Computed values

CaCdZn2Te4 (#160) was studied in r2SCAN-L, where its hole effective mass (harmonic mean over directions) equals 0.457 m₀. Within r²SCAN, Ti2Ga3B (Imm2) is found to have a density ρ of 6.195 g/cm^3, an average nearest-neighbor distance ⟨dNN⟩ of 2.308 Å, an a of 3.780 Å, a lattice constant b of 6.815 Å, a lattice constant c of 6.570 Å and a mean interatomic distance between boron and its 3 nearest neighbouring atoms of 2.068 Å. Within TPSS, RhPt2Mg3 (#123) is found to have a near-Fermi-level density of states (DOS, window half-width ≈ 0.2 eV) of 0.260 states/eV per atom. RuPdZnGa (Pmmm) was studied in r²SCAN, where its calculated VBM–CBM gap equals 0.0 eV. Within GGA-PBEsol, Li5PS (P4/mmm) is found to have an elastic stiffness coefficient c13 of 26.56 GPa, an elastic stiffness coefficient c33 of 73.34 GPa, an elastic stiffness coefficient c44 of 49.97 GPa, a Hill-averaged Poisson ratio of 0.159, a longitudinal acoustic velocity (polycrystalline average) of 7.560 km s⁻¹ and a speed of sound (shear waves, polycrystal) of 4.816 km s⁻¹. Ca3SiO (#74) (uniaxial [010] strain of -3.6%) was studied in PET-MAD-S 1.6 (machine-learned potential), where its E_strain equals 11.34 meV atom⁻¹ and its uniaxial stress (+ tensile, − compressive) equals -4.877 GPa. La3LuSe4F4 (#44) was studied in r²SCAN, where its maximum zone-centre vibrational frequency of the computational cell equals 427.8 cm^-1 and its enthalpy of mixing ΔH_mix from the Cmcm end members LuSeF and LaSeF equals 25.67 meV atom⁻¹. Within PET-OMat-S (machine-learned potential), CoPtNi (#44) is found to have a Voigt–Reuss–Hill shear modulus of 92.09 GPa, a polycrystalline Young's modulus (Hill) of 234.2 GPa, a Hill-averaged Poisson ratio of 0.272, a longitudinal acoustic velocity (polycrystalline average) of 4.617 km s⁻¹, a speed of sound (shear waves, polycrystal) of 2.586 km s⁻¹ and a Debye temperature (elastic) of 368.6 K. Within r2SCAN+SOC, Ba2SrIn (P4/mmm) is found to have an average volume per atom of 50 Å³ per atom. Within r2SCAN50, SiGe3O8 (P-4) (+1.2% biaxial strain in the (001) plane) is found to have an average volume per atom of 16 Å³ per atom. Gd2In2Se5S (#8) was studied in rVV10, where its net magnetization equals 1.4 μB/atom. NbNi5 (#216) (at 4 GPa) was studied in r2SCAN+rVV10, where its near-Fermi-level density of states (DOS, window half-width ≈ 0.2 eV) equals 0.705 states/eV per atom. Within MACE-MPA-0 (machine-learned potential), CaBO3 (P1) (remark: without LO-TO splitting) is found to have a maximum zone-center phonon frequency (no LO-TO splitting) of 1401 cm^-1. Within GGA-PBEsol, BaSrFe2O6 (#225) is found to have a near-Fermi-level density of states (DOS, window half-width ≈ 0.2 eV) of 0.220 states/eV per atom, a spin polarization near the Fermi level of -26.26 % and a largest local spin magnetic moment μ_spin of 2.743 μB. NbAu3 (#129) was studied in HSE, where its near-Fermi-level density of states (DOS, window half-width ≈ 0.2 eV) equals 0.471 states/eV per atom. Within r²SCAN, TiRu (#123) is found to have an ab-plane electron-phonon resistivity at room temperature of 5.287 μΩ·cm, a phonon-induced electrical resistivity in the c direction at room temperature of 5.290 μΩ·cm, a total EPC strength λ of 0.130 and an average distance an electron travels between collisions at room temperature of 37.18 nm.